First-principles data

Calculations on Sc3GaC in No. 194 (on the lattice of Sc3GaO) with r²SCAN+D3(BJ) (remark: doubtful) yield an electronic DOS in a window of about ±0.2 eV centered on the Fermi energy of 0.318 states/eV per atom.
With SOGGA, we obtain for La4PAsBiSb in No. 10 an electronic DOS in a window of about ±0.2 eV centered on the Fermi energy of 0.192 states/eV per atom.
Calculations on Nb2PtAu in Cmmm with HSE06 yield an electronic DOS in a window of about ±0.2 eV centered on the Fermi energy of 0.460 states/eV per atom and a mean Fermi velocity ⟨vF⟩ of 6.082 10⁵ m/s.
Calculations on RuNi2Al3 in No. 164 with WC yield an electronic DOS in a window of about ±0.2 eV centered on the Fermi energy of 0.518 states/eV per atom.